DFT results

Q: What does PBEsol0 give for Ba3ZrTi2O9 (P4/mmm)?
A: The computed band gap is 3.95 eV.

Task: estimate the r2SCAN meta-GGA result for monoclinic GeHfSi<sub>7</sub>Ti<sub>7</sub> (Pm) (under an applied pressure of 3 GPa).
Answer: computed band gap 0.00 eV